Computed values

| Compound | Space group | Case | Theory | Remark | B0 [GPa] |
|---|---|---|---|---|---|
| Mg4CuO5 | #87 | - | MACE-MPA-0 (machine-learned potential) | - | 156 |
| ordered In0.5Sc0.5N | #26 | lattice fixed to that of InGaN2 | r2SCAN meta-GGA | - | 225 |
| Cd2Sn3S3Se2 | #166 | - | MACE-MPA-0 (machine-learned potential) | - | 58 |
| TaV4W5 | #123 | - | PET-MAD-S 1.6 (machine-learned potential) | - | 207 |
| Zr2Ti2BiSb | I4mm | - | SevenNet-0 (machine-learned potential) | - | 112 |
| Al6PAs5 | #146 | - | GFN1-xTB (tight binding) | - | 67 |
| Cr3Fe | #223 | - | PET-OMat-S (machine-learned potential) | - | 224 |
| RbAlAsH | #186 | - | PET-OMAD-S (machine-learned potential) | - | 35 |
| Zr3PtNiAgAl3 | #190 | - | MACE-MPA-0 (machine-learned potential) | - | 133 |
| HfMo6P4 | #187 | - | DFT (PBEsol) | - | 248 |
| MoC | #194 | lattice fixed to that of MoN | HSE06 hybrid DFT | - | 449 |
| K2AgCuTe2 | #187 | - | SevenNet-0 (machine-learned potential) | - | 26 |
| Ir7Sn | #225 | - | DFT (PBEsol) | - | 340 |
| YMnCuP2 | I-4m2 | - | MACE-MPA-0 (machine-learned potential) | not the ground state | 94 |
| KAcFeH6 | #156 | - | DFT (PBEsol) | - | 40 |
| HfCr2In | #123 | - | DFT (PBEsol) | not the ground state | 122 |
| HfMnPd6 | #123 | - | DFT (PBEsol) | - | 190 |
| Mg2Pd | Fm-3m | - | EAM (force field) | - | 46 |
| CaZrN2 | #129 | - | r2SCAN meta-GGA | - | 122 |
| Hf3Mn2Ag | P4/mmm | - | SevenNet-l3i5 (machine-learned potential) | - | 149 |
| InAl6Sb7 | #146 | - | SevenNet-0+D3(BJ) (machine-learned potential) | - | 53 |
| Nb5MoCo4 | #123 | - | MACE-MPA-0 (machine-learned potential) | - | 201 |
| Fe2Co3Pt | P-3m1 | - | EAM (force field) | - | 232 |
| Ag3PS4 | #121 | - | PET-OMat-S (machine-learned potential) | - | 53 |
| BaFe2Ga5 | Immm | - | SevenNet-l3i5 (machine-learned potential) | doubtful: it relaxed to a cell whose proportions differ from the given one's by over 8% | 42 |
| Sc5Co4In | #123 | - | r2SCAN meta-GGA | - | 92 |
| Hg6SSe2Te3 | #25 | - | Stillinger-Weber (force field) | - | 48 |
| ZrTiCoSi2 | I-4m2 | - | SevenNet-l3i5 (machine-learned potential) | - | 147 |
| Mg2AgGaTe3Se | Cm | - | r2SCAN meta-GGA | - | 44 |
| RuCu3Al6 | #156 | - | r2SCAN meta-GGA | - | 126 |
| Na2AgAuTe2 | P-6m2 | - | PET-OMat-S (machine-learned potential) | - | 29 |
| CsRbOsO4 | #82 | - | HSE06 hybrid DFT | - | 14 |